Calculated properties

Formula, Space group, Case, Theory, Remark, Electron affinity [eV]
CdCl2, -, "neutral chlorine-site vacancy (V(Cl)) in a sheet, supercell size: 36 atoms", r2SCAN, doubtful, 4.8
Sr2YTaO6, "P21/c, No. 14", "(010)-oriented surface, 11.7 Å thick film", r2SCAN, -, 1.8
ScSeS, "C2/m, No. 12", "(001)-oriented surface, 5.0 Å thick film", PBEsol, -, 4.1
NaLiBe2P2, "P-3m1, No. 164", "(11-20)-oriented surface, 7.3 Å thick film", LDA, -, 3.4
MgCuP, "P-62m, No. 189", "(10-10)-oriented surface, 16.3 Å thick film", HSE06, doubtful, 2.7
CsHgBrI2, "P21/m, No. 11", "(001)-oriented surface, 8.2 Å thick film", PBEsol, -, 3.5
FrRuF6, "R-3m, No. 166", "(11-20)-oriented surface, 4.1 Å thick film", r2SCAN+D3(BJ), -, 5.9
Zn2STe, "R3m, No. 160", "(11-20)-oriented surface, 4.0 Å thick film", HSE06@PBE, -, 2.8
NaMg2AlS4, I-42m, "(100) surface, 9.0 Å film", WC, -, 3.6
Cu2ZnO3, "Pmmn, No. 59", "(100)-oriented surface, 3.9 Å thick film", HSE06, -, 5.0
In2Al3P4Sb, Cm, "(010) surface, 8.2 Å film", mBEEF, -, 4.1
Ag2PdF4, "P21/c, No. 14", "(010)-oriented surface, 13.1 Å thick film", OFR2, -, 4.6
Cu2O3, "Fdd2, No. 43", "(110)-oriented surface, 3.7 Å thick film", HSE06, -, 6.2
InGaSeTe, "P63mc, No. 186", "two-dimensional (2D) nanosheet, 1 ML", r2SCAN+D3(BJ), doubtful, 4.0
Mg2STe, I-42d, "(110) surface, 6.4 Å film", TPSS, -, 3.0
Mg2Cd3S3Te2, "R3m, No. 160", "(11-20)-oriented surface, 6.4 Å thick film", r2SCAN+D3(BJ), -, 3.5
Zr2VSe6, "R-3, No. 148", "two-dimensional (2D) nanosheet, 2-layer stack", HSE06+D3(BJ), doubtful, 5.5
HfZrS4, "C2/c, No. 15", "two-dimensional (2D) nanosheet, 1 ML", r2SCAN+D3(BJ), -, 5.2
AlB3N4, "R3m, No. 160", "(11-20)-oriented surface, 6.7 Å thick film", BEEF-vdW, -, 3.5
RbNaO, P4/nmm, "(100) surface, 6.1 Å film", HSE06, -, 1.2
Hf2SSe3, "Pmn21, No. 31", "two-dimensional (2D) nanosheet, 3-layer stack", r2SCAN+D3(BJ), doubtful, 5.0
MgSn5Te6, "C2/m, No. 12", "(010)-oriented surface, 19.8 Å thick film", PBEsol, -, 4.3
KNaZnO2, "C2/c, No. 15", "(001)-oriented surface, 4.4 Å thick film", HSE06, -, 1.5
KBiO2, "C2/c, No. 15", "(100)-oriented surface, 12.8 Å thick film", LDA, -, 3.7
RbKSc2As2O, "I4mm, No. 107", "(100)-oriented surface, 8.7 Å thick film", r2SCAN+D3(BJ)-ATM, -, 1.6
LiCaAs, Pnma, "(001) surface, 7.8 Å film", r2SCAN, -, 1.7
MgAg2TeSe4, "Imma, No. 74", "(110)-oriented surface, 5.6 Å thick film", BLYP, -, 4.2
SrTe2, "I4/mcm, No. 140", "(100)-oriented surface, 13.8 Å thick film", HSE06, -, 3.5
Ge2SeTe, "Pmc21, No. 26", "two-dimensional (2D) nanosheet, 1 ML", HSE06, -, 3.2
LiZnCl3, -, "neutral chlorine-site vacancy (V(Cl)) (2-fold site) in a sheet, supercell size: 40 atoms", r2SCAN+rVV10, doubtful, 4.9
LaCoO3, "Pnma, No. 62", "(100)-oriented surface, 10.6 Å thick film", HSE06, doubtful, 5.5
KMgSbCl6, P312, "(11-20) surface, 10.0 Å film", SCAN+rVV10, -, 3.7